- Mg2LaPt2 (I4/mmm), Au at the Pt position, on 1 of 10 sublattice sites: HSE06 hybrid DFT energy of substitution 0.8 eV
- TiW (R3), vanadium at the Ti position (12-fold site), on 1 of 16 sublattice sites: r2SCAN meta-GGA energy of substitution 0.1 eV